Calculated properties

LAK ΔSCF on r2SCAN geometries gives an O atom (bonded to 3 Hf at 2.07 to 2.27 Å; 2.3 Å from the defect's centre; 4.7 Å into the monoclinic HfO2(010) from the electrode's outer plane) at an O vacancy (4.3 Å into the monoclinic HfO2(010) from the electrode's outer plane) in a stack of TiN(001)/m-HfO2(010)/TiN(001) stack with 3.7 extra O atoms per nm² (remark: atoms' shifts narrowly missed their lab check; one small model of the interface; includes a wider rearrangement of the stack; the shift's zero is unsure by a few tenths of an eV) an O 1s binding energy minus its mean over atoms 3 to 5.5 Å from the metal in monoclinic HfO2(010) without the defect of 0.01 eV. r2SCAN ΔSCF gives an O atom (of a hydroxyl; neighbours Zn at 2.09 Å (which has 4 O), In at 2.24 Å (6 O), In at 2.26 Å (6 O); H at 0.976 Å; 0.98 Å from the defect) at interstitial H (charge -1; as a hydroxyl; nearest metals Zn at 2.2 Å, Zn at 2.3 Å, In at 2.5 Å, In at 2.6 Å and In at 2.6 Å) in amorphous In-Zn oxide (In:Zn = 1:3) (remark: a learned potential made the glass; it may ionize in a larger cell; metals trap two of the electrons, and in HSE06 such forms are almost never as stable as charge +1; includes a lasting rearrangement of the glass; without the cell's charged background, about 0.2 eV higher per unit of positive charge) an O 1s BE shift vs. mean O BE of the defect-free film of 0.87 eV. r2SCAN ΔSCF predicts that an O atom (of a hydroxyl; neighbours In at 2.12 Å (which has 5 O), Zn at 2.19 Å (5 O), In at 2.32 Å (5 O); H at 0.967 Å; 0.97 Å from the defect) at interstitial H (charge -1; as a hydroxyl; nearest metals Zn at 2.4 Å, In at 2.7 Å, Zn at 2.8 Å, In at 2.9 Å and In at 2.9 Å) in amorphous InGaZnO4 of low density (5.24 g/cm³) (remark: a learned potential made the glass; it may ionize in a larger cell; metals trap two of the electrons, and in HSE06 such forms are almost never as stable as charge +1; without the cell's charged background, about 0.2 eV higher per unit of positive charge) has an O 1s BE shift vs. mean O BE of the defect-free film of 1.36 eV. r2SCAN ΔSCF predicts that the N–vacancy complex (N_{O}–V_{O}) in bixbyite In2O3 (space group Ia-3, No. 206) (charge +1, atom: O with 4 In at 2.14 to 2.28 Å, 2.7 Å from the defect) (remark: such values missed their lab check) has an O 1s core-level shift relative to the perfect crystal of 0.78 eV, an initial-state O 1s binding-energy shift with respect to the pristine crystal of 0.91 eV and a screening contribution to the O 1s binding-energy shift with respect to the pristine crystal of -0.13 eV. r2SCAN ΔSCF on r2SCAN+rVV10 geometries gives an O atom (in C2F3O2; bonded to C, and to Hf of the surface; one of 2 alike) of the adsorbed product of the step OH* + CF3COOH → O2CCF3* + H2O on surface-hydroxylated m-HfO2(-111) (2.3 OH_t and 2.3 OH_br per nm²) (coverage = 0.76/nm2) (remark: not checked against measurements; the product may have lower forms) an O 1s core-level shift with respect to C-bound O in gaseous CF3COOH of -1.82 eV, an O 1s XPS shift due to initial-state effects, relative to C-bound O in CF3COOH vapor of 0.07 eV and an O 1s final-state shift (screening part only) vs. C-bonded O in CF3COOH(g) of -1.89 eV. LAK ΔSCF on r2SCAN geometries gives an O atom (bonded to 1 Si at 1.61 Å and 1 Ta at 2.02 Å with an angle of 132°; 2.1 Å into the amorphous SiO2 from the electrode's outer plane) in a stack of TaN(001)/a-SiO2/TaN(001) stack with 4.0 extra O atoms per nm² (remark: atoms' shifts narrowly missed their lab check; one small model of the interface; the shift's zero is unsure by a few tenths of an eV) an O 1s binding energy shift relative to the average in amorphous SiO2 at 3 to 5.5 Å from the metal of -1.59 eV. HSE06 ΔSCF on r2SCAN geometries gives the vacancy–H complex (V_{Zr}–H_{i}) in baddeleyite (ZrO2) (charge -3, atom: O with 1 H at 0.99 Å and 2 Zr at 2.09 to 2.18 Å, 1.0 Å from the defect) (remark: such values missed their lab check) an O 1s binding energy shift with respect to the corresponding site in the pristine bulk of 0.59 eV and an O 1s core-level shift with respect to the site-averaged pristine bulk value of 0.34 eV. r2SCAN ΔSCF gives an O atom (bonded to 1 B at 1.49 Å, 3 Hf at 2.17 to 2.27 Å and 1 Zr at 2.65 Å; bonded to the added B; 2.6 Å into the orthorhombic Hf0.5Zr0.5O2 from the electrode's outer plane that the polarization points towards) at interstitial B (1.6 Å into the orthorhombic Hf0.5Zr0.5O2 from the electrode's outer plane that the polarization points towards) in a stack of orthorhombic Hf0.5Zr0.5O2 sandwiched between two TiN(111) electrodes with 5.6 extra O/nm² (remark: atoms' shifts narrowly missed their lab check; one small model of the interface; the oxide has a head-to-head domain wall; includes a wider rearrangement of the stack; atoms move off their sites; the shift's zero is unsure by a few tenths of an eV) a core-level O 1s binding-energy shift (relative to the mean line 3 to 5.5 Å from the metal in the orthorhombic Hf0.5Zr0.5O2 without the defect) of 0.32 eV.